- Ba₂MgPtO₆ [Fm-3m]: r2SCAN stiffness matrix element C11 219 GPa, stiffness matrix element C12 88.6 GPa, stiffness matrix element C44 84.6 GPa
- InHfTe₂ [R3m]: r²SCAN+rVV10 occupation n_5s per In atom 1.8, EF-referenced center of mass of the occupied In 5s partial DOS -4.35 eV, occupation n_5p per In atom 1.3, occupation n_5d per Hf atom 3.0, occupation n_5s per Te atom 1.7, EF-referenced center of mass of the occupied Te 5s partial DOS -11.98 eV
- Y7Ge3N2 [Cmmm]: r2SCAN average volume of yttrium atoms by Bader partitioning 16.8 Å³, average volume of germanium atoms by Bader partitioning 37.2 Å³, average volume of nitrogen atoms by Bader partitioning 14.6 Å³
- MgNiIr₂ [C2/m]: r2SCAN E_form -0.14 eV per atom
- NiRh₂Pt [I-4m2]: r2SCAN ρλ along the worst axis 8.96 ×10⁻¹⁶ Ω m², spin polarization of the current -32 %
- Ti₂FeRhSb₂ [R3m]: r2SCAN magnetic moment per atom 0.00 μB per atom
- NaV5Br12 [P1]: r²SCAN+U+rVV10 magnetic moment per atom 0.44 μB per atom
- CoGa₂TeO₈ [Cmmm]: HSE06 calculated band gap 2.40 eV